First-principles data

Formula & System & Method & Remark & Result \\
\hline
clean (110) face of In$_{0.5}$Ga$_{0.5}$P & reaction PH3(g) → PH2* + H* (dissociative adsorption; PH2 goes to the Ga atom and H to the P atom) at two bonded surface atoms (bare Ga and bare P), 1.36 nm² simulation cell & transition-state theory on ωB97M-V//r2SCAN+rVV10 & r2SCAN+rVV10 missed its lab check on barriers; one random arrangement of the alloy & log10 of the rate of crossing the barrier in s⁻¹ (from the gas at 1 Torr, per free site, 400 °C) -3.3; log10 of the rate of crossing the barrier in s⁻¹ (from the gas at 1 Torr, per free site, 550 °C) -2.2; log10 of the rate of crossing the barrier in s⁻¹ (from the gas at 1 Torr, per free site, 700 °C) -1.3; log10 of the rate constant of crossing the barrier in s⁻¹ (from the adsorbed state, 400 °C) 1.6; log10 of the rate constant of crossing the barrier in s⁻¹ (from the adsorbed state, 550 °C) 3.6; log10 of the rate constant of crossing the barrier in s⁻¹ (from the adsorbed state, 700 °C) 4.9 \\
(100) surface of HfF$_4$ & ligand transfer F* + B(CH3)3 → CH3* + BF(CH3)2, which hands CH3 to a top Hf atom (originally bonded to 6 F), in-plane supercell area: 1.52 nm2 & transition-state theory on ωB97M-V//r2SCAN+rVV10 & r2SCAN+rVV10 missed its lab check on barriers; the products lie above the transition state & log10 of the rate of crossing the barrier in s⁻¹ (from the gas at 1 Torr, per free site, 150 °C) -2.0; log10 of the rate of crossing the barrier in s⁻¹ (from the gas at 1 Torr, per free site, 250 °C) -1.8; log10 of the rate of crossing the barrier in s⁻¹ (from the gas at 1 Torr, per free site, 350 °C) -1.6; log10 of the rate constant of crossing the barrier in s⁻¹ (from the adsorbed state, 150 °C) 5.6; log10 of the rate constant of crossing the barrier in s⁻¹ (from the adsorbed state, 250 °C) 6.6; log10 of the rate constant of crossing the barrier in s⁻¹ (from the adsorbed state, 350 °C) 7.3 \\
α-cristobalite SiO2(101) with 4.9 single silanols per nm² & reaction O-H* + MoOCl4 → O-MoOCl3* + HCl (first ligand exchange), 1.63 nm² cell & transition-state theory on r2SCAN+rVV10 & this method missed its lab check on barriers; the products lie above the transition state & log10 of the rate of crossing the barrier in s⁻¹ (from the gas at 1 Torr, per free site, 300 °C) 4.0; log10 of the rate of crossing the barrier in s⁻¹ (from the gas at 1 Torr, per free site, 400 °C) 3.6; log10 of the rate constant of crossing the barrier in s⁻¹ (from the adsorbed state, 100 °C) 6.7; log10 of the rate constant of crossing the barrier in s⁻¹ (from the adsorbed state, 200 °C) 8.1; log10 of the rate constant of crossing the barrier in s⁻¹ (from the adsorbed state, 300 °C) 8.9; log10 of the rate constant of crossing the barrier in s⁻¹ (from the adsorbed state, 400 °C) 9.6 \\
H/Si(001)-(2×1), H-covered everywhere but the reaction site & reaction SiHCl3(g) → SiHCl2* + Cl* (dissociative adsorption; SiHCl2 goes to the As atom and Cl to the Si atom) at the two atoms of one dimer (bare Si and bare As), 2.36 nm² simulation cell & transition-state theory on HSE06-D3(BJ)//r2SCAN+rVV10 & r2SCAN+rVV10 missed its lab check on barriers & log10 of the rate of crossing the barrier in s⁻¹ (from the gas at 1 Torr, per free site, 400 °C) -2.0; log10 of the rate of crossing the barrier in s⁻¹ (from the gas at 1 Torr, per free site, 600 °C) -1.2; log10 of the rate of crossing the barrier in s⁻¹ (from the gas at 1 Torr, per free site, 800 °C) -0.6; log10 of the rate of crossing the barrier in s⁻¹ (from the gas at 1 Torr, per free site, 1000 °C) -0.2; log10 of the rate constant of crossing the barrier in s⁻¹ (from the adsorbed state, 400 °C) 5.6; log10 of the rate constant of crossing the barrier in s⁻¹ (from the adsorbed state, 600 °C) 7.1 \\
Cl-terminated Si(100)-(2×1) (one Cl per dimer atom) & etch step (*Si)2(*SiCl)CCl + HCl(g) → (*Si)(*SiCl)CHCl + *SiCl (HCl breaking the C-Si back bond; C in place of the reacting Si atom), lateral cell size: 1.18 nm² & transition-state theory on r2SCAN+rVV10 & this method missed its lab check on barriers; a higher saddle may lie on the way & log10 of the rate of crossing the barrier in s⁻¹ (from the gas at 1 Torr, per free site, 25 °C) -26.2; log10 of the rate of crossing the barrier in s⁻¹ (from the gas at 1 Torr, per free site, 250 °C) -13.8; log10 of the rate of crossing the barrier in s⁻¹ (from the gas at 1 Torr, per free site, 600 °C) -7.1; log10 of the rate constant of crossing the barrier in s⁻¹ (from the adsorbed state, 25 °C) -20.2; log10 of the rate constant of crossing the barrier in s⁻¹ (from the adsorbed state, 250 °C) -6.9 \\
bare Si(001)-2×1 surface & reaction SiH3CH3(g) → SiH2CH3* + H* (dissociative adsorption; SiH2CH3 goes to the Ge atom and H to the Si atom) at neighbouring atoms of two dimers in one row (bare Si and bare Ge), 2.36 nm² simulation cell & transition-state theory on HSE06-D3(BJ)//r2SCAN+rVV10 & r2SCAN+rVV10 missed its lab check on barriers; a state with two lone dangling bonds may have a lower, spin-polarized form & log10 of the rate of crossing the barrier in s⁻¹ (from the gas at 1 Torr, per free site, 400 °C) 1.9; log10 of the rate of crossing the barrier in s⁻¹ (from the gas at 1 Torr, per free site, 600 °C) 2.0; log10 of the rate of crossing the barrier in s⁻¹ (from the gas at 1 Torr, per free site, 800 °C) 2.0; log10 of the rate of crossing the barrier in s⁻¹ (from the gas at 1 Torr, per free site, 1000 °C) 2.1; log10 of the rate constant of crossing the barrier in s⁻¹ (from the adsorbed state, 400 °C) 7.7; log10 of the rate constant of crossing the barrier in s⁻¹ (from the adsorbed state, 600 °C) 8.7 \\
GaN(0001) surface with spectator H adatoms away from the reaction site & reaction In(CH3)3(g) + NH2* → NH(In(CH3)2)* + CH4(g) (exchange with a surface group; the two bonds swap partners) at a surface Ga atom, H coverage of 3/4 monolayer, adjacent Ga-H group, surface supercell of 1.05 nm² & transition-state theory on HSE06-D3(BJ)//r2SCAN+rVV10 & not checked against measurements; a higher saddle may lie on the way; the saddle covers only a later part of the step; the surface rearranged as it relaxed & log10 of the rate of crossing the barrier in s⁻¹ (from the gas at 1 Torr, per free site, 900 °C) 4.4; log10 of the rate of crossing the barrier in s⁻¹ (from the gas at 1 Torr, per free site, 1100 °C) 3.8; log10 of the rate constant of crossing the barrier in s⁻¹ (from an intermediate, 700 °C) 4.2; log10 of the rate constant of crossing the barrier in s⁻¹ (from an intermediate, 900 °C) 5.7; log10 of the rate constant of crossing the barrier in s⁻¹ (from an intermediate, 1100 °C) 6.8 \\
bare Cu(111) & etch step NF3(g) → F (on 3 Cu) + NF2 (on 1 Cu) (NF3 breaking its N-F bond), 0.88 nm² cell & transition-state theory on RPBE//r2SCAN+rVV10 & not checked against measurements; a structure isn't fully relaxed & log10 of the rate of crossing the barrier in s⁻¹ (from the gas at 1 Torr, per free site, 25 °C) -11.4; log10 of the rate of crossing the barrier in s⁻¹ (from the gas at 1 Torr, per free site, 250 °C) -5.3; log10 of the rate of crossing the barrier in s⁻¹ (from the gas at 1 Torr, per free site, 600 °C) -1.9 \\
beta-Si$_3$N$_4$ (0001) surface bearing 6.0 NH$_2$ and 6.0 NH per nm² & etch step (*N)2(*NH)Si(NH2) + H2O(g) → (*N)2Si(NH2)(OH)···*NH2 (H2O adding across the Si-N back bond (to *NH)), in-plane supercell area: 1.50 nm2 & transition-state theory on rev-vdW-DF2//r2SCAN+rVV10 & r2SCAN+rVV10 missed its lab check on barriers & log10 of the rate of crossing the barrier in s⁻¹ (from the gas at 1 Torr, per free site, 25 °C) -23.1; log10 of the rate of crossing the barrier in s⁻¹ (from the gas at 1 Torr, per free site, 250 °C) -12.4; log10 of the rate of crossing the barrier in s⁻¹ (from the gas at 1 Torr, per free site, 600 °C) -6.7; log10 of the rate constant of crossing the barrier in s⁻¹ (from the adsorbed state, 25 °C) -18.6; log10 of the rate constant of crossing the barrier in s⁻¹ (from the adsorbed state, 250 °C) -5.5; log10 of the rate constant of crossing the barrier in s⁻¹ (from the adsorbed state, 600 °C) 1.4 \\
clean GaP(001)-2×4 with mixed dimers & reaction SiH4(g) → SiH3* + H* (dissociative adsorption; SiH3 goes to the P atom and H to the Ga atom) at the two atoms of one dimer (bare Ga and bare P), 2.36 nm² cell & transition-state theory on RPBE//r2SCAN+rVV10 & r2SCAN+rVV10 missed its lab check on barriers & log10 of the rate of crossing the barrier in s⁻¹ (from the gas at 1 Torr, per free site, 400 °C) -3.2; log10 of the rate of crossing the barrier in s⁻¹ (from the gas at 1 Torr, per free site, 550 °C) -2.0; log10 of the rate of crossing the barrier in s⁻¹ (from the gas at 1 Torr, per free site, 700 °C) -1.2 \\
hydroxylated m-HfO$_2$($\bar{1}$11) with 2.3 terminal and 2.3 bridging OH groups per nm² & reaction O-MoF5* + H2O → O-MoF4(OH)* + HF (co-reactant's ligand exchange; following O-H* + MoF6 → O-MoF5* + HF; the grafted Mo is bonded to two O of the surface), 1.31 nm² simulation cell & transition-state theory on RPBE//r2SCAN+rVV10 & r2SCAN+rVV10 missed its lab check on barriers; a higher saddle may lie on the way; the barrier may be largely the molecule's release from another site; the reference surface relaxed to a lower form & log10 of the rate of crossing the barrier in s⁻¹ (from the gas at 1 Torr, per free site, 300 °C) -7.2; log10 of the rate of crossing the barrier in s⁻¹ (from the gas at 1 Torr, per free site, 400 °C) -5.9; log10 of the rate constant of crossing the barrier in s⁻¹ (from the adsorbed state, 100 °C) -11.0; log10 of the rate constant of crossing the barrier in s⁻¹ (from the adsorbed state, 200 °C) -6.0; log10 of the rate constant of crossing the barrier in s⁻¹ (from the adsorbed state, 300 °C) -2.7; log10 of the rate constant of crossing the barrier in s⁻¹ (from the adsorbed state, 400 °C) -0.4 \\
H-covered 4H-SiC(0001) & reaction CH3(g) + H* → CH4(g) (abstraction by a radical) at a surface Si atom, 0.98 nm² cell & transition-state theory on r2SCAN+rVV10 & this method missed its lab check on barriers & log10 of the rate of crossing the barrier in s⁻¹ (from the gas at 1 Torr, per free site, 1100 °C) 4.1; log10 of the rate of crossing the barrier in s⁻¹ (from the gas at 1 Torr, per free site, 1350 °C) 4.2; log10 of the rate of crossing the barrier in s⁻¹ (from the gas at 1 Torr, per free site, 1600 °C) 4.4 \\
amorphous Al$_2$O$_3$ slab carrying 7.2 F atoms per nm² of surface & etch step HBr(g) → Br (on 1 Al) + H (on 1 O) (HBr splitting its H-Br bond, starting over Al and O), lateral cell size: 1.11 nm² & transition-state theory on rev-vdW-DF2//r2SCAN+rVV10 & not checked against measurements; a lower path may exist; a surface atom is also pulled from its site; one patch of a glass that a learned potential made; the surface is metastable, as it has a lower form & log10 of the rate of crossing the barrier in s⁻¹ (from the gas at 1 Torr, per free site, 600 °C) 4.2; log10 of the rate constant of crossing the barrier in s⁻¹ (from the adsorbed state, 25 °C) 7.2; log10 of the rate constant of crossing the barrier in s⁻¹ (from the adsorbed state, 250 °C) 9.7; log10 of the rate constant of crossing the barrier in s⁻¹ (from the adsorbed state, 600 °C) 11.0 \\
InP(001)-(2×2), H-covered & reaction SiH4(g) + H* → SiH3* + H2(g) (exchange with a surface group; the molecule's H atom bonds to the surface group's H atom, and the rest of the molecule stays on the surface) at a surface P atom, dimers with one H each, 1.39 nm² simulation cell & transition-state theory on HSE06-D3(BJ)//r2SCAN+rVV10 & not checked against measurements & log10 of the rate of crossing the barrier in s⁻¹ (from the gas at 1 Torr, per free site, 400 °C) -6.0; log10 of the rate of crossing the barrier in s⁻¹ (from the gas at 1 Torr, per free site, 550 °C) -4.4; log10 of the rate of crossing the barrier in s⁻¹ (from the gas at 1 Torr, per free site, 700 °C) -3.2; log10 of the rate constant of crossing the barrier in s⁻¹ (from the adsorbed state, 400 °C) 0.1; log10 of the rate constant of crossing the barrier in s⁻¹ (from the adsorbed state, 550 °C) 2.1; log10 of the rate constant of crossing the barrier in s⁻¹ (from the adsorbed state, 700 °C) 3.6 \\
(111)-oriented germanium in which every top surface atom carries one Br atom & etch step (*Ge)3GeBr + HBr(g) → (*Ge)2GeBr2 + *GeH (HBr breaking the Ge-Ge back bond), lateral cell size: 1.25 nm² & transition-state theory on rev-vdW-DF2//r2SCAN+rVV10 & r2SCAN+rVV10 missed its lab check on barriers & log10 of the rate of crossing the barrier in s⁻¹ (from the gas at 1 Torr, per free site, 25 °C) -46.3; log10 of the rate of crossing the barrier in s⁻¹ (from the gas at 1 Torr, per free site, 250 °C) -25.4; log10 of the rate of crossing the barrier in s⁻¹ (from the gas at 1 Torr, per free site, 600 °C) -14.1; log10 of the rate constant of crossing the barrier in s⁻¹ (from the adsorbed state, 25 °C) -40.3; log10 of the rate constant of crossing the barrier in s⁻¹ (from the adsorbed state, 250 °C) -18.3 \\
clean GaAs(001)-β2(2×4) & reaction Ga(CH3)3(g) → Ga(CH3)2* + CH3* (dissociative adsorption) at the two atoms of one dimer (bare As and bare As), the dimer is a top one, 2.55 nm² cell & transition-state theory on rev-vdW-DF2//r2SCAN+rVV10 & r2SCAN+rVV10 missed its lab check on barriers; a barrierless path may exist & log10 of the rate of crossing the barrier in s⁻¹ (from the gas at 1 Torr, per free site, 400 °C) -5.4; log10 of the rate of crossing the barrier in s⁻¹ (from the gas at 1 Torr, per free site, 550 °C) -4.2; log10 of the rate of crossing the barrier in s⁻¹ (from the gas at 1 Torr, per free site, 700 °C) -3.3; log10 of the rate constant of crossing the barrier in s⁻¹ (from the adsorbed state, 400 °C) 3.1; log10 of the rate constant of crossing the barrier in s⁻¹ (from the adsorbed state, 550 °C) 4.9; log10 of the rate constant of crossing the barrier in s⁻¹ (from the adsorbed state, 700 °C) 6.1 \\
fluorinated m-ZrO$_2$($\bar{1}$11) with 18.0 F/nm² & ligand transfer F* + Hacac → acac* + HF, which hands acac to a top Zr atom (originally bonded to 5 F and 3 O), in-plane supercell area: 1.33 nm2 & transition-state theory on HSE06-D3(BJ)//r2SCAN+rVV10 & r2SCAN+rVV10 missed its lab check on barriers; the barrier may be largely the molecule's release from another site; the products lie above the transition state; the starting site has a lower form; the surface is metastable, as it has a lower form & log10 of the rate of crossing the barrier in s⁻¹ (from the gas at 1 Torr, per free site, 250 °C) 1.1; log10 of the rate of crossing the barrier in s⁻¹ (from the gas at 1 Torr, per free site, 350 °C) 0.8; log10 of the rate constant of crossing the barrier in s⁻¹ (from the adsorbed state, 150 °C) -0.1; log10 of the rate constant of crossing the barrier in s⁻¹ (from the adsorbed state, 250 °C) 2.2; log10 of the rate constant of crossing the barrier in s⁻¹ (from the adsorbed state, 350 °C) 3.8 \\
amorphous-phase AlF$_3$ & ligand transfer F* + SiCl4 → Cl* + SiFCl3, which hands Cl to a top Al atom (originally bonded to 5 F), in-plane supercell area: 1.39 nm2 & transition-state theory on ωB97M-V//r2SCAN+rVV10 & r2SCAN+rVV10 missed its lab check on barriers; a higher saddle may lie on the way; one site of one small amorphous model; the barrier may be largely the molecule's release from another site & log10 of the rate of crossing the barrier in s⁻¹ (from the gas at 1 Torr, per free site, 150 °C) -4.8; log10 of the rate of crossing the barrier in s⁻¹ (from the gas at 1 Torr, per free site, 250 °C) -3.8; log10 of the rate of crossing the barrier in s⁻¹ (from the gas at 1 Torr, per free site, 350 °C) -3.1; log10 of the rate constant of crossing the barrier in s⁻¹ (from the adsorbed state, 150 °C) -1.3; log10 of the rate constant of crossing the barrier in s⁻¹ (from the adsorbed state, 250 °C) 1.1; log10 of the rate constant of crossing the barrier in s⁻¹ (from the adsorbed state, 350 °C) 2.8 \\
(111)-oriented aluminum with a clean surface & etch step HF(g) → F (on 1 Al) + H (on 3 Al) (HF breaking its H-F bond), in-plane supercell area: 1.10 nm2 & transition-state theory on RPBE//r2SCAN+rVV10 & not checked against measurements & log10 of the rate of crossing the barrier in s⁻¹ (from the gas at 1 Torr, per free site, 25 °C) -1.7; log10 of the rate of crossing the barrier in s⁻¹ (from the gas at 1 Torr, per free site, 250 °C) 0.4; log10 of the rate of crossing the barrier in s⁻¹ (from the gas at 1 Torr, per free site, 600 °C) 1.7 \\
bare anatase TiO2(101) & ligand transfer O* + SOCl2 → O-SOCl* + Cl*, which hands Cl to a top Ti atom (originally bonded to 5 O), 1.55 nm² cell & transition-state theory on rev-vdW-DF2//r2SCAN+rVV10 & not checked against measurements & log10 of the rate of crossing the barrier in s⁻¹ (from the gas at 1 Torr, per free site, 150 °C) 2.6; log10 of the rate of crossing the barrier in s⁻¹ (from the gas at 1 Torr, per free site, 250 °C) 2.2; log10 of the rate of crossing the barrier in s⁻¹ (from the gas at 1 Torr, per free site, 350 °C) 1.9; log10 of the rate constant of crossing the barrier in s⁻¹ (from the adsorbed state, 150 °C) 7.4; log10 of the rate constant of crossing the barrier in s⁻¹ (from the adsorbed state, 250 °C) 8.3; log10 of the rate constant of crossing the barrier in s⁻¹ (from the adsorbed state, 350 °C) 9.0 \\
fully strained Si$_{0.75}$Ge$_{0.25}$(001)-(2×1) on the Si lattice, H-covered, in-plane strain −1.0% & reaction SiH4(g) + H* → SiH3* + H2(g) (exchange with a surface group; the molecule's Si atom gives one of its own H atoms to the leaving group, and takes the surface's) at a surface Si atom, 2.36 nm² simulation cell & transition-state theory on HSE06-D3(BJ)//r2SCAN+rVV10 & not checked against measurements; one random arrangement of the alloy & log10 of the rate of crossing the barrier in s⁻¹ (from the gas at 1 Torr, per free site, 400 °C) -10.8; log10 of the rate of crossing the barrier in s⁻¹ (from the gas at 1 Torr, per free site, 600 °C) -7.1; log10 of the rate of crossing the barrier in s⁻¹ (from the gas at 1 Torr, per free site, 800 °C) -4.8; log10 of the rate of crossing the barrier in s⁻¹ (from the gas at 1 Torr, per free site, 1000 °C) -3.1; log10 of the rate constant of crossing the barrier in s⁻¹ (from the adsorbed state, 400 °C) -4.0; log10 of the rate constant of crossing the barrier in s⁻¹ (from the adsorbed state, 600 °C) 0.0 \\